Calculated properties

[r²SCAN+rVV10] SiMe3(NH2) adsorbed on bare Cu(111), molecular adsorbate, areal density 1.14 nm⁻²: shortest bond from adsorbate N to surface Cu = 2.12 angstrom, largest Si-N bond length change upon adsorption = 0.063 angstrom, largest Si-C bond length change upon adsorption = -0.019 angstrom, largest N-H bond length change upon adsorption = 0.012 angstrom